First-principles data

Crystal & Case & Functional & Remark & Result \\
\hline
CHCHC on Rh(211) & - & RPBE//rev-vdW-DF2 & the same calculation in rev-vdW-DF2 missed its lab check & formation energy (reference species: CH$_4$(g), H$_2$(g)) 3.52 eV \\
Ru(CH3C(O)CHC(CH2)O)(acac) adsorbed on Ru(10-15) & acac: acetylacetonate & RPBE//rev-vdW-DF2 & the same calculation in rev-vdW-DF2 missed its lab check & E$_{form}$ using solid Ru and CH$_4$, H$_2$O and H$_2$ gases as references 11.61 eV \\
Ni(acac) adsorbed on Al/Ni-terminated NiAl(110) & acac: acetylacetonate & r2SCAN+rVV10//rev-vdW-DF2 & the same calculation in rev-vdW-DF2 missed its lab check & E$_{form}$ using solid Ni and CH$_4$, H$_2$O and H$_2$ gases as references 5.19 eV \\
CH3CH2CH adsorbed on Co(0001) & - & RPBE//rev-vdW-DF2 & the same calculation in rev-vdW-DF2 missed its lab check & formation energy (reference species: CH$_4$(g), H$_2$(g)) 3.01 eV \\
CHC adsorbed on CH$_3$C-precovered Ir(111) with 4.8 CH$_3$C per nm² & surface cell area 1.03 nm² & r2SCAN+rVV10//rev-vdW-DF2 & the same calculation in rev-vdW-DF2 missed its lab check on clean surfaces & formation energy (reference species: CH$_4$(g), H$_2$(g)) 3.13 eV; E$_{ads}$ − E$_{ads}$(clean surface), positive if weaker 0.52 eV \\
AlH2Cp adsorbed on Al-terminated θ-CuAl2(001) & - & RPBE//rev-vdW-DF2 & the same calculation in rev-vdW-DF2 missed its lab check & formation energy (against AlH2Cp(g)) -1.11 eV; energy of formation from Al(s), CH$_4$(g) and H$_2$(g) 6.05 eV \\
substitutional N at the O site in a-InGaZnO with In:Ga:Zn = 3:1:2 & where the host O had bonds of 1.95 Å to Ga and 2.08, 2.19 and 2.27 Å to In, Fermi level at the bottom of the conduction band, with respect to 1/2 N$_2$ and 1/2 O$_2$ & HISS & a learned potential made the glass; not checked against measurements, and a related check on crystals missed; one site in one model & energy of formation for charge state +1 5.22 eV; energy of formation for charge state -1 3.31 eV \\
interstitial Cl in amorphous In-Zn oxide (In:Zn = 1:3) & at a site where it rests at charge -1 as a chloride ion, with Cl bonded to Zn at 2.37 Å, Zn at 2.56 Å, Zn at 2.73 Å, Zn at 2.74 Å, Zn at 2.79 Å, Zn at 2.84 Å, Fermi level at the conduction band minimum, against ½Cl2 & DFT-r2SCAN & a learned potential made the glass; not checked against measurements; one site in one model; includes a lasting rearrangement of the glass & energy of formation for charge state -1 -0.07 eV \\
CH$_2$CCHC(CH$_2$)O on Mo(110) & - & r2SCAN+rVV10//rev-vdW-DF2 & the same calculation in rev-vdW-DF2 missed its lab check & formation energy referenced to gas-phase CH$_4$, H$_2$O and H$_2$ 3.40 eV \\
O vacancy near the amorphous HfO$_2$/amorphous In$_3$GaZn$_2$O$_8$ interface & a-In$_3$GaZn$_2$O$_8$ side, 1.6 Å from interface 2, local coordination 1 Hf + 2 In + 1 Zn, Fermi level at the valence band maximum of a-In$_3$GaZn$_2$O$_8$, O$_2$ molecule reference & DFT-HSE06 & one site in one model; not checked against measurements & formation energy for a defect charge of 0 4.27 eV \\
single N-for-O substitution in a low-density model of amorphous InGaZnO$_4$ at 5.53 g/cm³ & mean over 3 sites with 1 In + 1 Ga + 2 Zn around the defect's anion, Fermi level at the conduction band minimum, against ½N2 and ½O2 & DFT-HSE06 & a learned potential made the glass; not checked against measurements, and a related check on crystals missed & energy of formation for charge state -1 3.74 eV \\
F_O in a-In$_2$O$_3$ & O site originally coordinated by three In at 2.09, 2.14 and 2.17 Å, Fermi level at the CBM, relative to ½F$_2$ and ½O$_2$ & DD-PBE0 & a learned potential made the glass; not checked against measurements; one site in one model & energy of formation for charge state +1 -1.67 eV \\
CH$_3$CCC/CoSi$_2$(110) with mixed Co/Si termination & - & optB88-vdW//rev-vdW-DF2 & the same calculation in rev-vdW-DF2 missed its lab check & formation energy (reference species: CH$_4$(g), H$_2$(g)) 4.87 eV \\
V_Ge near the SiO$_2$/Si$_{0.75}$Ge$_{0.25}$(001) interface with Si$_{0.75}$Ge$_{0.25}$ coherently strained to Si & 6.3 Å into the Si0.75Ge0.25 from interface 1, at a site bonded to 1 Ge + 3 Si, Fermi level at the VBM of Si0.75Ge0.25, against Ge & HISS & one site in one model; a nearby site is lower; a lower state of another sort isn't counted; not checked against measurements & formation energy for a defect charge of +1 4.29 eV \\
missing Ru atom in amorphous Ru$_{72}$B$_{28}$ & averaged over the different sites & RPBE on r2SCAN geometries & not checked against measurements; a learned potential made the glass; sites were chosen for an easy hop of the host's atom & E$_{form}$ with bulk Ru as the reference 1.38 eV \\
F_i defect in amorphous In-Ga-Zn oxide, cation ratio In:Ga:Zn = 3:1:1 & at a site where it rests at charge -1 as a fluoride ion, with F bonded to Zn at 2.13 Å, In at 2.21 Å, Ga at 2.24 Å, Fermi level at the conduction band minimum, against ½F2 & DD-PBE0 & a learned potential made the glass; not checked against measurements; one site in one model & energy of formation for charge state -1 -3.24 eV \\
CH3N(C)CH2CNCH2 adsorbed on Ni(111) & - & r2SCAN+rVV10//rev-vdW-DF2 & the same calculation in rev-vdW-DF2 missed its lab check & formation energy referenced to gas-phase CH$_4$, NH$_3$ and H$_2$ 6.90 eV \\
adsorbed SiClOH on silicon-terminated MoSi$_2$(10$\bar{1}$1) (hexagonal polymorph) & - & rev-vdW-DF2 & this method missed its lab check & formation energy w.r.t. H$_2$O(g) + SiH$_4$(g) + HCl(g) + H$_2$(g) -2.69 eV \\
O_i defect in amorphous In-Ga-Zn oxide, cation ratio In:Ga:Zn = 1:1:2 & at a site where it rests at charge 0 as a peroxide ion, with O bonded to Ga at 2.14 Å, Zn at 2.16 Å, In at 2.22 Å, and O bonded to Ga at 1.91 Å, Zn at 2.10 Å, Zn at 2.11 Å, Fermi level at the conduction band minimum, against ½O2 & DFT-HSE06 & a learned potential made the glass; not checked against measurements, and a related check on crystals missed; a single hole may be bound too weakly; one site in one model & energy of formation for charge state -1 0.73 eV \\
fluorine substituting for oxygen in amorphous indium zinc oxide with In:Zn = 1:5 & O site whose first shell was Zn (1.96, 1.98, 2.00 Å) and In (2.23 Å), electron chemical potential at the CBM, atomic chemical potentials set by ½F$_2$ and ½O$_2$ & HISS & a learned potential made the glass; not checked against measurements; one site in one model; in a larger cell the conduction band may take its electrons & energy of formation for charge state -1 1.08 eV \\
N on O's site in amorphous In-Zn oxide (In:Zn = 5:1) & at an O site originally bonded to Zn at 1.93 Å, In at 2.10 Å, In at 2.14 Å, Fermi level at the conduction band minimum, against ½N2 and ½O2 & HISS & a learned potential made the glass; not checked against measurements, and a related check on crystals missed; one site in one model & energy of formation for charge state +1 4.67 eV; energy of formation for charge state -1 4.44 eV \\
nitrogen substituting for oxygen in amorphous indium gallium oxide with In:Ga = 1:2 & O site originally coordinated by two Ga (1.89, 2.10 Å) and two In (2.21, 2.24 Å), Fermi level at the CBM, relative to ½N$_2$ and ½O$_2$ & DFT-HSE06 & a learned potential made the glass; not checked against measurements, and a related check on crystals missed; a single hole may be bound too weakly; one site in one model & energy of formation for charge state 0 4.57 eV \\
CH$_3$CNCH$_2$/IrAl(110) with mixed Al/Ir termination & - & RPBE//rev-vdW-DF2 & the same calculation in rev-vdW-DF2 missed its lab check & formation energy referenced to gas-phase CH$_4$, NH$_3$ and H$_2$ 4.55 eV \\
an N vacancy near the interface of Al2O3 on GaN(0001) & 1.5 Å into the GaN from interface 1, the Ga face, (0001), of GaN against Al2O3, at a site bonded to 4 Ga, Fermi level at the VBM of GaN, against N2 molecules & DFT-r2SCAN & one site in one model; not converged with the cell's size; not checked against measurements & formation energy for a defect charge of -2 9.66 eV; formation energy for a defect charge of -3 13.17 eV \\